Computed values

LAK on r²SCAN geometries gives an O atom (bonded to 2 In, 1 Ga and 1 Zn; 3.21 Å from the defect) at an O vacancy holding two H (charge +2; as one H on metal and a hydroxyl; the missing O was bonded to 1 In, 1 Ga and 1 Zn; nearest metals In at 2.0 Å, Ga at 2.0 Å, Zn at 2.5 Å, Zn at 2.9 Å and Ga at 2.9 Å) in amorphous InGaZnO4 (cooled at 3 K/ps) (remark: such values missed their lab check; a learned potential made the glass) a ¹⁷O quadrupole coupling constant (C_Q) of -2.59 MHz.